Compound & System & Functional & Remark & Result \\
\hline
free-standing monolayer 1T-PtSe2 with one Pt vacancy and one adsorbed Ni atom & saddle-point geometry for through-sheet diffusion & r2SCAN+rVV10 & - & height above the mid-plane of the sheet -1.21 angstrom; Bader effective charge of Ni, positive for electron loss 0.48 e; local magnetic moment on the Ni atom from Hirshfeld partitioning 0.94 μ_B; net spin moment 0 μ_B; d_min(Ni–Se) 2.21 angstrom; d_min(Ni–Pt) 2.69 angstrom \\
one Y atom on a free-standing octahedral (1T) PtS2 monolayer missing one S atom from its upper face & saddle-point geometry for through-sheet diffusion & r2SCAN+rVV10 & - & height above the mid-plane of the sheet 0.71 angstrom; Bader effective charge of Y, positive for electron loss 1.96 e; local magnetic moment on the Y atom from Hirshfeld partitioning 0.04 μ_B; net spin moment 1 μ_B; d_min(Y–S) 2.65 angstrom; d_min(Y–Pt) 2.75 angstrom \\
one Na atom on a free-standing octahedral (1T) PtS2 monolayer missing one S atom from its upper face & as adsorbed, incident from above & r2SCAN+rVV10 & this method missed its lab check & height above the mid-plane of the sheet 2.41 angstrom \\
isolated Nb atom on defective free-standing ML 1H-NbS2 (one V_S, upper S sublayer) & adatom site after deposition from below & rev-vdW-DF2 & the same calculation in r2SCAN+rVV10 missed its lab check & height above the mid-plane of the sheet -2.29 angstrom \\
one W atom on free-standing monolayer 1H-MoS2 with one S vacancy in the upper face, at 6% biaxial tension & at the transition state for passing through & r2SCAN+rVV10 & - & height above the mid-plane of the sheet -0.90 angstrom; Bader effective charge of W, positive for electron loss 0.86 e; local magnetic moment on the W atom from Hirshfeld partitioning 0.04 μ_B; net spin moment 0 μ_B; d_min(W–S) 2.35 angstrom; d_min(W–Mo) 2.48 angstrom \\
one S atom on free-standing monolayer h-BN with a single N vacancy & the relaxed defect's two sides differ, and one is called the upper, at the transition state for passing through & r2SCAN+rVV10 & - & height above the sheet's mid-plane 0.04 Å; Bader net charge Q_S -1.49 e; magnetic moment in the PAW sphere of S 0.00 μB; distance d(S–B) from the guest S to the sheet's closest B 1.72 angstrom; largest atomic shift in the 2D host lattice 1.09 angstrom; E_def(sheet) 2.51 eV \\
single Li atom on freestanding monolayer 1H-MoSe2 with one Mo and three adjacent Se atoms removed from the upper face & adatom site after deposition from below & r2SCAN+rVV10 & this method missed its lab check & height above the mid-plane of the sheet -1.98 angstrom \\
Zr adatom on a free-standing 1H-MoS2 monolayer with a nearest-neighbour S divacancy in the top layer & as adsorbed, incident from above & r2SCAN+rVV10 & this method missed its lab check & height above the mid-plane of the sheet 2.03 angstrom \\
Br/1H-WS2 (one Br atom, free-standing monolayer, one top-side V_S) & where it lands from above & r2SCAN+rVV10 & - & height above the sheet's mid-plane 1.99 Å; Bader net charge Q_Br -0.42 e; magnetic moment in the PAW sphere of Br 0.08 μB; distance d(Br–W) from the guest Br to the sheet's closest W 2.64 angstrom; largest atomic shift in the 2D host lattice 0.25 angstrom; total magnetic moment 1 μ_B \\
one Hf atom on free-standing monolayer h-BN with a 21.8° tilt boundary of pentagons and heptagons, with B-B bonds & at its deepest site & r2SCAN+rVV10 & - & height above the mid-plane of the sheet -1.75 angstrom; Bader effective charge of Hf, positive for electron loss 0.91 e; local magnetic moment on the Hf atom from Hirshfeld partitioning 1.67 μ_B; net spin moment 2 μ_B; d_min(Hf–B) 2.31 angstrom; d_min(Hf–N) 2.40 angstrom \\
Hf adatom on a free-standing 1H-MoS2 monolayer with a nearest-neighbour S divacancy in the top layer & as adsorbed, incident from above & r2SCAN+rVV10 & this method missed its lab check & height above the mid-plane of the sheet 1.96 angstrom \\
one Ir atom on free-standing monolayer 1H-MoS2 with one S vacancy in the upper face, at 4% biaxial tension & at the transition state for passing through & r2SCAN+rVV10 & - & height above the mid-plane of the sheet -1.23 angstrom; Bader effective charge of Ir, positive for electron loss -0.07 e; local magnetic moment on the Ir atom from Hirshfeld partitioning 0.17 μ_B; net spin moment 1 μ_B; d_min(Ir–S) 2.15 angstrom; d_min(Ir–Mo) 2.52 angstrom \\
one Co atom on free-standing monolayer 1T-SnS2 with one S vacancy in the upper face & where it lands from above & r2SCAN+rVV10 & this method missed its lab check & height above the mid-plane of the sheet 1.99 angstrom \\
single Pt atom on free-standing ML h-BN with an N-rich 5-7 tilt grain boundary (N-N bonds, misorientation 21.8°) & saddle-point geometry for through-sheet diffusion & r2SCAN+rVV10 & - & height above the mid-plane of the sheet 1.01 angstrom; Bader effective charge of Pt, positive for electron loss 0.39 e; local magnetic moment on the Pt atom from Hirshfeld partitioning 0.00 μ_B; net spin moment 0 μ_B; d_min(Pt–N) 1.96 angstrom; d_min(Pt–B) 2.09 angstrom \\
one Ta atom on a free-standing octahedral (1T) HfS2 monolayer missing one S atom from its upper face & adatom site after deposition from below & r2SCAN+rVV10 & this method missed its lab check & height above the mid-plane of the sheet -2.00 angstrom \\
one Mg atom on a free-standing octahedral (1T) ZrS2 monolayer missing one S atom from its upper face & as adsorbed, incident from above & r2SCAN+rVV10 & this method missed its lab check & height above the mid-plane of the sheet 2.15 angstrom \\